Computed values

r²SCAN predicts that Nb2PtGa (Pmmm, No. 47) has an EFG tensor eigenvalue Vzz for Nb of 3.59 ×10²¹ V/m², a (Vxx − Vyy)/Vzz at the Nb site of 0.07, a Nb NQCC (absolute value) of 27.8 MHz, a highest-frequency Nb NQR line of 4.63 MHz, an EFG tensor eigenvalue Vzz for Ga of -7.40 ×10²¹ V/m² and a (Vxx − Vyy)/Vzz at the Ga site of 0.26.
r2SCAN+rVV10 gives Li2ScInCl6 (R-3, No. 148) an EFG tensor eigenvalue Vzz for Cl of 4.29 ×10²¹ V/m², a (Vxx − Vyy)/Vzz at the Cl site of 0.28, a Cl NQCC (absolute value) of 8.47 MHz and a highest-frequency Cl NQR line of 4.29 MHz.
r²SCAN predicts that La3Pd2In9 (Immm) has an EFG tensor eigenvalue Vzz for Pd of 0.75 ×10²¹ V/m², a (Vxx − Vyy)/Vzz at the Pd site of 0.59, a Pd NQCC (absolute value) of 12.0 MHz and a highest-frequency Pd NQR line of 3.38 MHz.
r²SCAN gives LaPtAuSn2 (P21/m) an EFG tensor eigenvalue Vzz for La of 4.03 ×10²¹ V/m², a (Vxx − Vyy)/Vzz at the La site of 0.04, a La NQCC (absolute value) of 20.1 MHz and a highest-frequency La NQR line of 4.30 MHz.
r2SCAN+rVV10 gives In4SnSe7 (Pc, No. 7) an EFG tensor eigenvalue Vzz for Sn of -12.7 ×10²¹ V/m² and a (Vxx − Vyy)/Vzz at the Sn site of 0.50.
r²SCAN predicts that YVRh2Bi2 (Pmn21, No. 31) has an EFG tensor eigenvalue Vzz for Y of 1.53 ×10²¹ V/m², a (Vxx − Vyy)/Vzz at the Y site of 0.98, an EFG tensor eigenvalue Vzz for V of -1.16 ×10²¹ V/m², a (Vxx − Vyy)/Vzz at the V site of 0.70, a V NQCC (absolute value) of 1.45 MHz and a highest-frequency V NQR line of 0.295 MHz.
r²SCAN predicts that La6CrO12 (R-3, No. 148) has an EFG tensor eigenvalue Vzz for La of -21.0 ×10²¹ V/m², a (Vxx − Vyy)/Vzz at the La site of 0.53, a La NQCC (absolute value) of 105 MHz, a highest-frequency La NQR line of 21.8 MHz, an EFG tensor eigenvalue Vzz for Cr of 1.32 ×10²¹ V/m² and a (Vxx − Vyy)/Vzz at the Cr site of 0.00.
r2SCAN+rVV10 predicts that Np2I8Br (P1, No. 1) has an EFG tensor eigenvalue Vzz for Br of 21.6 ×10²¹ V/m², a (Vxx − Vyy)/Vzz at the Br site of 0.23, a Br NQCC (absolute value) of 161 MHz and a highest-frequency Br NQR line of 81.2 MHz.